DFT results

According to ωB97M-V//ωB97X-D3(BJ), dissociative electron ionisation of an isolated SbF4 molecule giving neutral SbF3, F⁺ and 2 outgoing electrons (remark: not checked against measurements) has a thermochemical threshold at 0 K of 19.06 eV.
According to HSE06-D3(BJ) on r²SCAN+rVV10 geometries, an antiparallel bilayer of HfS2 on H-MoTe2 in AbA CbA stacking (stacking order: bottom → top, anions: uppercase, in-plane lattices: strained to match) (remark: not checked against measurements; sensitive to the layer spacing, which this method didn't relax) has a ΔE_tot w.r.t. AbA BaC stacking of -16.14 meV per unit cell.